[DFT-PBE] Nd2Rh3Ge5 (Ibam, orthorhombic) (remark: 4f moments left out): net magnetic moment μ = 0.00 μ_B/atom
[TASK] RaSrSnO4 (Aem2, orthorhombic): calculated TASK band gap indirectness (E_dir − E_g) = 0.04 eV
[DFT-HSE06] BiCdO3 (R3, rhombohedral): calculated bandgap energy = 1.82 eV
[DFT-PBE] cubic double perovskite lanthanum cobalt manganite (Fm-3m, cubic): calculated bandgap energy = 0.00 eV
[DFT-r2SCAN] Ti8NbN (Cmcm, orthorhombic): net magnetic moment μ = 0.00 μ_B/atom
[r2SCAN+rVV10] RbNa2AuSi4 (I4/mcm, tetragonal): formation energy per atom = -0.03 eV atom⁻¹
[DFT-PBE] CeTa2B2 (Pmmn, orthorhombic), spin polarisation off: atomic volume = 14.4 A^3/atom
[r2SCAN+U] NiCo3ScO8 (C2/m, monoclinic): D_calc = 4.84 g/cm^3, formation energy ΔE_cp relative to the most competing phases = 96 meV per atom
[DFT-HSE06] Cd2OS (Pmn21, orthorhombic): calculated smallest direct gap = 0.85 eV, D_calc = 5.61 g/cm^3, formation energy ΔE_cp relative to the most competing phases = 69 meV per atom
[DFT-PBE] NdRu2SiC (Cmcm): modulus of elasticity in shear = 79 GPa, tensile modulus = 206 GPa
[DFT-PBE] Sc3Ni (P6322, hexagonal): D_calc = 3.54 g/cm^3, cohesive energy = 4.38 eV atom⁻¹, density of states at the Fermi energy = 1.33 per eV per atom
[DFT-r2SCAN] Rb2Tl4O7 (P-31m, trigonal): formation energy per atom = -0.97 eV atom⁻¹
[r2SCAN+rVV10] K3Pt4Ge2 (P-62m, hexagonal): D_calc = 7.45 g/cm^3, formation energy ΔE_cp relative to the most competing phases = 172 meV per atom, cohesive energy = 4.15 eV atom⁻¹, density of states at the Fermi energy = 0.43 per eV per atom
[r2SCAN+U] LiCaNiF6 (C2/c, monoclinic): atomic volume = 11.9 A^3/atom
[r2SCAN+rVV10] Mg2PtBr2 (P-3m1, trigonal): D_calc = 5.87 g/cm^3, formation energy ΔE_cp relative to the most competing phases = 343 meV per atom, cohesive energy = 3.58 eV atom⁻¹, density of states at the Fermi energy = 0.03 per eV per atom
[PBE0] cesium hexafluorotantalate (P3m1, trigonal): atomic volume = 23.9 A^3/atom
[r2SCAN+U] Tl7Mn2F11 (C2/m, monoclinic): net magnetic moment μ = 0.00 μ_B/atom
[derived from the RPA on formation and cohesion (on PBEsol's orbitals)] CuPdS4 (P2/m, monoclinic): RPA formation energy per S atom = -0.28 eV
[r2SCAN+D4] BiAlBr6 (C2/m): formation energy per atom = -1.01 eV atom⁻¹
[DFT-PBE] Zr2AsO2 (P63/mmc, hexagonal): bulk elastic modulus = 159 GPa
[DFT-r2SCAN] Lu2PdAl (Fm-3m): net magnetic moment μ = 0.00 μ_B/atom
[DFT-r2SCAN] EuYO3 (P3m1, trigonal) (remark: the magnetic order is undecided): net magnetic moment μ = 1.20 μ_B/atom
[r2SCAN+rVV10] CuTe2F (P21, monoclinic): D_calc = 6.08 g/cm^3, formation energy ΔE_cp relative to the most competing phases = 90 meV per atom, cohesive energy = 3.16 eV atom⁻¹
[rev-vdW-DF2] orthorhombic germanium monosulfide: D_calc = 4.23 g/cm^3, formation energy ΔE_cp relative to the most competing phases = 10 meV per atom [expt.: density = 4.24 g/cm³ (single crystal, 298 K)]